First-principles data

When the C–Sb complex (C_Si–Sb_Si) in elemental silicon-I (charge 0, spin 1/2, about C3v symmetry, nucleus: Si with 4 Si at 2.36 Å, 8.08 Å from the atom with the most spin, mean of 3 alike) is calculated with r²SCAN on HSE06 geometries, the site spin magnetisation (Voronoi-cell integration) is 0.015 electrons.